When a Ga atom (bonded to 5 O at 1.84 to 2.14 Å) in a-GaZnO (Ga:Zn = 1:1) (defect-free, quenched sample 2) is calculated with r2SCAN (remark: such values missed their lab check; a learned potential made the glass), the quadrupole coupling C_Q of ⁷¹Ga is -13.3 MHz and the field-gradient asymmetry η is 0.83.

We ran r2SCAN+rVV10 on the ligand transfer O* + SO2Cl2 → O-SO2Cl* + Cl*, which hands Cl to a top Ga atom (originally bonded to 3 O) on bare β-Ga2O3(010) (1.37 nm² cell) (remark: the surface is metastable, as it has a lower form) and found that its Bader charge of the reacting Ga atom at the transition state is 1.88 e, its Bader charge of the reacting O atom at the transition state is -1.20 e, its Bader charge of the reacting S atom at the transition state is 2.88 e and its Bader charge of the reacting Cl atom at the transition state is -0.22 e.

When cobalt at the Σ5 (210)[001] symmetric tilt grain boundary in bcc niobium (one solute atom per 0.98 nm²) is calculated with RPBE (remark: only its sign in r2SCAN was checked against measurements; the two sides sheared, so it depends on the coverage), the Rice-Wang change in the work of separation per solute atom (negative if embrittling) (solute left where the cleavage finds it) is 0.60 eV.

We ran PBEsol on wurtzite AlN with B on 4.17% of the cation sites ((0001) film at -3% biaxial strain, one quasi-random Al46B2N48 cell) (remark: the same calculation in r2SCAN+rVV10 missed its lab check) and found that its optical permittivity perpendicular to c is 4.51 and its optical permittivity along c is 4.82.

We ran PBEsol on a single Cl adatom on one-layer MoS2 (remark: the same calculation in r2SCAN+rVV10 missed its lab check on barriers) and found that its hopping diffusion barrier in the easiest direction is 0.260 eV.

We ran r2SCAN+rVV10 on a gain peak (mostly the twist of CH2 bonded to C and N) in the infrared difference spectrum (after less before, reacting groups only, field normal to the surface, 20 cm-1 line width) of the step N-H* + Hf(NEtMe)4 → N-Hf(NEtMe)3* + HNEtMe on α-cristobalite SiO2(101) with 4.9 NH2 per nm² (1.6 nm² cell) (remark: such values missed their lab check in r2SCAN+rVV10; one of several forms of this termination; the product may have lower forms) and found that its harmonic wavenumber is 1329 cm-1.

When polar o-HfO2 (Pca21) with 12.5% La on the cation sublattice in adjacent-site clusters and 3.12% compensating vacancies on the O sublattice (stress-free, Hf28La4O62 cell) is calculated with r2SCAN+rVV10 (remark: the polar phase is strongly distorted), the mean Born effective charge of La is 4.27 e, the mean Born effective charge of Hf is 5.18 e and the mean Born effective charge of O is -2.62 e.

When a Zn atom (bonded to 4 O; 3.53 Å from the defect) at an O vacancy holding one H (charge +1; as H on metal; the missing O was bonded to 1 In, 1 Ga and 2 Zn; nearest metals In at 1.9 Å, Zn at 2.0 Å, Zn at 2.1 Å, Ga at 2.2 Å and Ga at 3.6 Å) in amorphous multicomponent oxide with In, Ga and Zn cations in a mole ratio of 2:1:1 is calculated with r2SCAN (remark: not checked against measurements; a learned potential made the glass; without the cell's charged background, about 0.2 eV higher per unit of positive charge; with the core hole its sign may differ), the initial-state Zn 1s binding-energy shift (relative to its element's mean in the defect-free film) is -0.24 eV and the initial-state Zn 1s binding-energy shift (relative to the same atom without the defect) is -0.25 eV.

We ran r2SCAN+rVV10 on (Al, Ce)-codoped Pbcn HfO2 with 6.25% Al and 3.12% Ce on the cation sublattice and 1.56% compensating vacancies on the O sublattice (stress-free, one quasi-random Hf29Al2CeO63 cell) and found that its volume per cation site is 35.65 Å³.

When a Ga atom (bonded to 5 O; 2.66 Å from the defect) at an O vacancy holding one H (charge +1; as H on metal; the missing O was bonded to 2 In and 2 Ga; nearest metals In at 2.2 Å, Ga at 2.4 Å, Ga at 2.4 Å, In at 2.8 Å and Ga at 3.4 Å) in a-InGaO (In:Ga = 1:1) is calculated with HSE06 on r2SCAN geometries (remark: such values missed their lab check; a learned potential made the glass; the sign means little, as η is near 1), the quadrupole coupling C_Q of ⁷¹Ga is 14.0 MHz.

We ran ωB97X-D3(BJ) on gaseous NbI2⁻ (quintet, anion of: niobium diiodide) and found that its Nb-I distance (center to ligand) is 2.745 Å and its I-Nb-I angle is 180 degrees.

We ran HSE06 on a La vacancy (VLa) in rhombohedral LaAlO3 (R-3c) (in its lowest form at each charge) (remark: not checked against measurements) and found that its transition level above valence band (-2/-3) is 0.79 eV.